Simulation summary

- triclinic Cd₇S₆Se (P1, No. 1), Hg on the Cd site (HgCd) (site 4 of 7), 1 of 14 replaced: DFT-HSE06 (remark: doubtful: it includes the strain energy of another functional's geometry) substitution energy 1.1 eV
- orthorhombic ordered Ru₂Si₁.₅Ge₁.₅ (C222, No. 21): DFT-r2SCAN mean distance from Si to its 2 nearest neighbours 2.388 Å
- Cu4Ge2Te3Se3 (P1): DFT-r2SCAN density 5.858 g/cm³, mean distance to the nearest neighbour 2.439 Å, lattice constant a 6.760 Å, lattice constant b 6.995 Å, lattice constant c 7.018 Å, mean distance from Se to its 4 nearest neighbours 2.410 Å
- FeCo2Pt (P4mm): PBEsol+SOC density of states within about 0.2 eV of the Fermi level 0.919 states/eV per atom, largest spin moment on one atom 2.665 μB, largest orbital moment on one atom, in size 0.066 μB
- hexagonal InMo₄GeC₂ (P6̄m2, No. 187), (112̄0) surface plane, 7.8-Å-thick slab: DFT-r2SCAN density of states within about 0.2 eV of the Fermi level 0.604 states/eV per atom
- Ta5Sn, (010) film, about 14 Å thick ({110} on the underlying cubic axes), with Nb for the outermost Ta: DFT-r2SCAN work function 4.7 eV
- rhombohedral ZnAgPdCa (R3m, No. 160), Pt on the Pd site (PtPd), 1 of 8 replaced: r2SCAN+SOC density of states within about 0.4 eV of the Fermi level 0.376 states/eV per atom
- cubic Ru₃Ge₇ (Im3̄m, No. 229): SCAN density of states within about 0.4 eV of the Fermi level 0.434 states/eV per atom
- orthorhombic ordered Mg₀.₅Cd₀.₅Te (Pmn2₁, No. 31), (110) surface plane, 11.9-Å-thick slab: vdW-DF-cx (remark: doubtful: it includes the strain energy of another functional's geometry) surface energy 0.4 J/m²
- monoclinic Zn₂NiScY₂ (P2/m, No. 10): PBEsol+DMFT largest lasting moment of a d shell in the paramagnet 0.064 μB, largest instantaneous moment of a d shell 1.017 μB, mass enhancement of the quasiparticles 1.055
- W5Ge4Si6 (I4mm): DFT-PBEsol lattice constant a 3.245 Å, lattice constant c 39.82 Å
- tetragonal IrW (P4/mmm, No. 123), (110) surface plane, 9.7-Å-thick slab: DFT-HSE06 (remark: doubtful: it includes the strain energy of another functional's geometry) surface energy 3.9 J/m²
- rhombohedral NiRhSi₄ (R3̄m, No. 166), (112̄0) surface plane, 5.8-Å-thick slab: DFT-r2SCAN mean distance to the nearest neighbour 2.319 Å, distance between the film's outermost nuclei 3.842 Å, shortest distance between two atoms 2.283 Å
- orthorhombic perovskite VCaO₃, Na on the vanadium site (Na(V)), 1 of 8 replaced: DFT-PBEsol (remark: doubtful: the cell isn't fully relaxed) density of states within about 0.4 eV of the Fermi level 0.294 states/eV per atom
- K2CuCoH6 (P-3m1), (11-20) surface, 11.1 Å film: DFT-HSE06 calculated smallest direct gap 2.529 eV
- hexagonal BiCo₃La₃ (P6₃/m, No. 176): DFT-PBEsol (remark: doubtful) net moment 0.3 μB per atom
- hexagonal AuV₄SiC₂ (P6̄m2, No. 187): DFT-PBEsol lowest optical phonon at the zone centre (negative if imaginary) 82.50 cm⁻¹
- tetragonal Bi₃Ba₇O₂ (I4/mmm, No. 139), neutral Bi-site vacancy (VBi) (9-fold site), 24-atom supercell, elemental reference states: DFT-PBEsol defect formation energy 3.5 eV
- monoclinic AlB₆P₅As₂ (Cm, No. 8), neutral antisite Al on the P sublattice (AlP) (site 2 of 5), 42-site supercell: DFT-HSE06 density of states within about 0.4 eV of the Fermi level 0.062 states/eV per atom
- monoclinic In₅Pt₁₁ (P2/m, No. 10), neutral Pt-site vacancy (VPt) (site 3 of 7), 32-site supercell: r2SCAN+SOC density of states within about 0.4 eV of the Fermi level 0.390 states/eV per atom
- trigonal Zn₃Cd₃Se₂Te₄ (P3m1, No. 156), Mn on the Zn site (MnZn) (site 2 of 3), 1 of 9 replaced: DFT-HSE06 substitution energy -0.2 eV
- hexagonal Bi₃In₃Zr₁₀ (P6̄2m, No. 189), neutral N interstitial defect (Nᵢ), 32-atom supercell, elemental reference states: PET-OMat-S (machine-learned potential) defect formation energy -3.8 eV
- orthorhombic Al₄Ga₂P₃As₃ (Pmm2, No. 25), neutral antisite Ga on the Al sublattice (GaAl) (site 1 of 4), 24-atom supercell, elemental reference states: DFT-r2SCAN defect formation energy 0.4 eV
- tetragonal Al₈Fe₄Lu (I4/mmm, No. 139), neutral Fe-site vacancy (VFe), 26-site supercell: DFT-r2SCAN mean outward shift of the defect site's first shell of neighbours 0.004 Å, largest shift of a host atom 0.053 Å
- trigonal ZrY₂N₃ (P3̄m1, No. 164): DFT-r2SCAN volume 14 Å³ per atom
- HgS (P42/mnm): DFT-HSE06 calculated widest gap near the Fermi level 0.498 eV, calculated gap between filled and empty levels 0.498 eV [lab value: HgS (α (trigonal)): band gap = 2.0 eV]
- monoclinic ordered In₀.₇₅Ga₀.₂₅Se (Pm, No. 6), nanosheet, N = 2 layers: HSE06@PBE calculated smallest direct gap 1.756 eV
- RhPt3Al4 (R3), Zn substituting for Al (next to 6 Al, 5 Pt and 2 Rh), 1 in 16: HISS density of states within about 0.4 eV of the Fermi level 0.356 states/eV per atom
- hexagonal Co₃FeY₂ (P6₃/mmc, No. 194), (101̄0) surface plane, 8.8-Å-thick slab: SevenNet-l3i5 (machine-learned potential) surface energy 1.0 J/m²
- L12 Pd₃Ti, vanadium on the Ti site, 1 of 8 replaced: r2SCAN+D3(BJ) spin polarisation near the Fermi level 23.16 %, largest spin moment on one atom 1.998 μB
- rhombohedral Cr₂Tl₂BaO₈ (R3̄m, No. 166), neutral Tl-site vacancy (VTl), 26-site supercell: DFT-r2SCAN (remark: doubtful) net spin moment of the cell 0.125 μB, largest spin moment on one atom 0.036 μB
- tetragonal In₃Sc₂Sr (P4/mmm, No. 123): DFT-PBEsol lowest optical phonon at the zone centre (negative if imaginary) 69.65 cm⁻¹